Simulation summary

* AgPtAsS2 (space group Cmc21), electrons: r2SCAN + SOC (remark: The undoped crystal's own electrons and holes change the coefficient by 10 μV/K or more up to 10¹⁸ per cm³ at 300 K, up to 10¹⁹ at 600 K and up to 10²⁰ at 900 K, and the second set's often at heavier doping and lower temperature too. Those values hang on the gap, and on giving electrons and holes the same relaxation time. r2SCAN usually makes a gap too narrow. HSE06 gives these bands a gap of 0.69 eV) 300 K Seebeck coefficient when doped to 1e+18 carriers per cubic centimeter -402 μV/K, 300 K Seebeck coefficient when doped to 1e+19 carriers per cubic centimeter -250 μV/K, 300 K Seebeck coefficient when doped to 1e+20 carriers per cubic centimeter -119 μV/K, 300 K Seebeck coefficient when doped to 1e+21 carriers per cubic centimeter -53 μV/K
* Ga<sub>4</sub>SnO<sub>7</sub> (space group Pmn2<sub>1</sub>, No. 31), mobile electrons: r2SCAN + SOC 300 K Seebeck coefficient when doped to 1e+18 carriers per cubic centimeter -466 μV/K, 300 K Seebeck coefficient when doped to 1e+19 carriers per cubic centimeter -272 μV/K, 300 K Seebeck coefficient when doped to 1e+20 carriers per cubic centimeter -102 μV/K, 300 K Seebeck coefficient when doped to 1e+21 carriers per cubic centimeter -26 μV/K
* Ge<sub>3</sub>As<sub>2</sub>P (space group C2/m, No. 12), mobile electrons: r2SCAN + SOC (remark: The undoped crystal's own electrons and holes change the coefficient by 10 μV/K or more up to 10¹⁸ per cm³ at 600 K and up to 10¹⁹ at 900 K, and the second set's often at heavier doping and lower temperature too. Those values hang on the gap, and on giving electrons and holes the same relaxation time. r2SCAN usually makes a gap too narrow. HSE06 gives these bands a gap of 0.98 eV) 300 K Seebeck coefficient when doped to 1e+18 carriers per cubic centimeter -501 μV/K, 300 K Seebeck coefficient when doped to 1e+19 carriers per cubic centimeter -308 μV/K, 300 K Seebeck coefficient when doped to 1e+20 carriers per cubic centimeter -148 μV/K, 300 K Seebeck coefficient when doped to 1e+21 carriers per cubic centimeter -49 μV/K
* C<sub>4</sub>H<sub>6</sub>N<sub>11</sub>NaO<sub>2</sub> (space group C2/c, No. 15), mobile electrons: r2SCAN + SOC 300 K Seebeck coefficient when doped to 1e+18 carriers per cubic centimeter -701 μV/K, 300 K Seebeck coefficient when doped to 1e+19 carriers per cubic centimeter -503 μV/K, 300 K Seebeck coefficient when doped to 1e+20 carriers per cubic centimeter -306 μV/K, 300 K Seebeck coefficient when doped to 1e+21 carriers per cubic centimeter -118 μV/K
* Cu2ZnSiS4 (space group Pmn21), electrons: HSE06 + SOC 300 K Seebeck coefficient when doped to 1e+18 carriers per cubic centimeter -324 μV/K, 300 K Seebeck coefficient when doped to 1e+19 carriers per cubic centimeter -146 μV/K, 300 K Seebeck coefficient when doped to 1e+20 carriers per cubic centimeter -58 μV/K, 300 K Seebeck coefficient when doped to 1e+21 carriers per cubic centimeter -44 μV/K
* NaSbP<sub>2</sub>S<sub>6</sub> (space group P2<sub>1</sub>, No. 4), free holes: HSE06 + SOC 300 K Seebeck coefficient when doped to 1e+18 carriers per cubic centimeter 601 μV/K, 300 K Seebeck coefficient when doped to 1e+19 carriers per cubic centimeter 404 μV/K, 300 K Seebeck coefficient when doped to 1e+20 carriers per cubic centimeter 217 μV/K, 300 K Seebeck coefficient when doped to 1e+21 carriers per cubic centimeter 91 μV/K
* Cu2HgSnTe2S2 (space group No. 5), mobile electrons: HSE06 + SOC 300 K Seebeck coefficient when doped to 1e+18 carriers per cubic centimeter -189 μV/K, 300 K Seebeck coefficient when doped to 1e+19 carriers per cubic centimeter -68 μV/K, 300 K Seebeck coefficient when doped to 1e+20 carriers per cubic centimeter -52 μV/K
* Bi<sub>2</sub>O<sub>2</sub>(SeO<sub>4</sub>) (space group Ccce, No. 68), mobile electrons: HSE06 + SOC 300 K Seebeck coefficient when doped to 1e+18 carriers per cubic centimeter -432 μV/K, 300 K Seebeck coefficient when doped to 1e+19 carriers per cubic centimeter -239 μV/K, 300 K Seebeck coefficient when doped to 1e+20 carriers per cubic centimeter -85 μV/K, 300 K Seebeck coefficient when doped to 1e+21 carriers per cubic centimeter -17 μV/K
* ZnP<sub>2</sub> (space group Pna2<sub>1</sub>, No. 33), mobile electrons: HSE06 + SOC 300 K Seebeck coefficient when doped to 1e+18 carriers per cubic centimeter -517 μV/K, 300 K Seebeck coefficient when doped to 1e+19 carriers per cubic centimeter -321 μV/K, 300 K Seebeck coefficient when doped to 1e+21 carriers per cubic centimeter -42 μV/K
* LaMoN<sub>3</sub> (space group C2/c, No. 15), mobile electrons: r2SCAN + SOC 300 K Seebeck coefficient when doped to 1e+18 carriers per cubic centimeter -689 μV/K, 300 K Seebeck coefficient when doped to 1e+19 carriers per cubic centimeter -491 μV/K, 300 K Seebeck coefficient when doped to 1e+20 carriers per cubic centimeter -296 μV/K, 300 K Seebeck coefficient when doped to 1e+21 carriers per cubic centimeter -114 μV/K
* ZrRhP (space group Pnma, No. 62), mobile electrons: HSE06 + SOC 300 K Seebeck coefficient when doped to 1e+18 carriers per cubic centimeter 17 μV/K, 300 K Seebeck coefficient when doped to 1e+19 carriers per cubic centimeter 13 μV/K, 300 K Seebeck coefficient when doped to 1e+20 carriers per cubic centimeter -33 μV/K, 300 K Seebeck coefficient when doped to 1e+21 carriers per cubic centimeter -18 μV/K
* KTbGeS<sub>4</sub> (space group P2<sub>1</sub>, No. 4), mobile electrons: HSE06 300 K Seebeck coefficient when doped to 1e+18 carriers per cubic centimeter -576 μV/K, 300 K Seebeck coefficient when doped to 1e+19 carriers per cubic centimeter -378 μV/K, 300 K Seebeck coefficient when doped to 1e+20 carriers per cubic centimeter -190 μV/K, 300 K Seebeck coefficient when doped to 1e+21 carriers per cubic centimeter -58 μV/K
* β-Ga<sub>2</sub>O<sub>3</sub>, free holes: r2SCAN + SOC 300 K Seebeck coefficient when doped to 1e+18 carriers per cubic centimeter 766 μV/K, 300 K Seebeck coefficient when doped to 1e+19 carriers per cubic centimeter 568 μV/K, 300 K Seebeck coefficient when doped to 1e+20 carriers per cubic centimeter 370 μV/K, 300 K Seebeck coefficient when doped to 1e+21 carriers per cubic centimeter 180 μV/K
* Ba<sub>2</sub>InAlO<sub>5</sub> (space group P6<sub>3</sub>/mmc, No. 194), mobile electrons: HSE06 + SOC 300 K Seebeck coefficient when doped to 1e+18 carriers per cubic centimeter -392 μV/K, 300 K Seebeck coefficient when doped to 1e+19 carriers per cubic centimeter -204 μV/K, 300 K Seebeck coefficient when doped to 1e+20 carriers per cubic centimeter -65 μV/K
* Si(CN<sub>2</sub>)<sub>2</sub> (space group Pn-3m, No. 224), free holes: r2SCAN + SOC 300 K Seebeck coefficient when doped to 1e+18 carriers per cubic centimeter 721 μV/K, 300 K Seebeck coefficient when doped to 1e+19 carriers per cubic centimeter 522 μV/K, 300 K Seebeck coefficient when doped to 1e+20 carriers per cubic centimeter 324 μV/K, 300 K Seebeck coefficient when doped to 1e+21 carriers per cubic centimeter 129 μV/K
* Nb<sub>3</sub>TeCl<sub>7</sub> (space group P-3m1, No. 164), mobile electrons: HSE06 + SOC (remark: The electrons are so heavy that they may hop rather than move in bands, which the calculation assumes) 300 K Seebeck coefficient when doped to 1e+18 carriers per cubic centimeter -748 μV/K, 300 K Seebeck coefficient when doped to 1e+19 carriers per cubic centimeter -550 μV/K, 300 K Seebeck coefficient when doped to 1e+20 carriers per cubic centimeter -352 μV/K, 300 K Seebeck coefficient when doped to 1e+21 carriers per cubic centimeter -156 μV/K